DFT results

* CaZrCu2 [P4/mmm], point defect Ta_Zr, 1/8 substitution: hybrid DFT (HSE06) (remark: doubtful: it includes the strain energy of another functional's geometry) substitutional energy 1.05 eV
* Sn2Ge9Si [Cm], point defect Sb_Sn (next to 4 Ge), 1/4 substitution: DFT (LDA) (remark: doubtful: it includes the strain energy of another functional's geometry) substitutional energy 0.52 eV
* ordered Mg0.25Cd0.25Zn0.5Se [Pmm2], point defect Be_Mg, 1/4 substitution: DFT-PBEsol substitutional energy 1.02 eV
* zinc-blende GaN [F-43m], B substituting for Ga, 1 in 16: DFT (r2SCAN) substitutional energy 0.40 eV